ScNi₉In₂ (R-3m) was studied in r2SCAN meta-GGA, where its plasma frequency equals 3.45 eV, its rms Fermi velocity equals 2.64 ×10⁵ m/s, its resistivity times mean free path equals 12.6 ×10⁻¹⁶ Ω m², its lowest plasma frequency equals 3.24 eV, its highest plasma frequency equals 3.55 eV and its resistivity times mean free path along best axis equals 12.5 ×10⁻¹⁶ Ω m².
Sn2SeS3 (Cm) was studied in r²SCAN+rVV10, where its volume equals 23.9 Å³/atom.
Within r2SCAN meta-GGA, MnFe (Pmmn) is found to have an absorption of a small sphere in water (400 to 700 nm) of 11 μm²/μm³ and an absorption of a small sphere in water (700 to 1350 nm) of 3.1 μm²/μm³.
Within r2SCAN meta-GGA, Al (Pm-3n) is found to have a mean Bader charge (Al) of 0.00 e.
Within r2SCAN meta-GGA, ScInS₂ (P6₃/mmc) is found to have a bulk over shear modulus of 1.71, a longitudinal sound speed of 4.74 km/s, a transverse sound speed of 2.72 km/s, a mean sound speed of 3.02 km/s, a Debye temperature of 318 K and a minimum lattice thermal conductivity of 0.71 W/(m K).
Within HSE06 hybrid DFT, BaCaAsCl (R3m) is found to have a calculated least direct gap of 2.07 eV and a calculated band gap with spin-orbit coupling of 1.80 eV.
Y₅MgPd₆ (Immm) was studied in r2SCAN meta-GGA, where its permittivity at 633 nm (ε1) equals -7.9 and its permittivity at 633 nm (ε2) equals 6.7.
TiNb₂Bi (Cmcm) was studied in r2SCAN meta-GGA, where its states at the Fermi level per eV per atom of its element (Ti 3d) equals 1.29, its states at the Fermi level per eV per atom of its element (Nb 4d) equals 0.64, its states at the Fermi level per eV per atom of its element (Bi 6s) equals 0.016 and its states at the Fermi level per eV per atom of its element (Bi 6p) equals 0.17.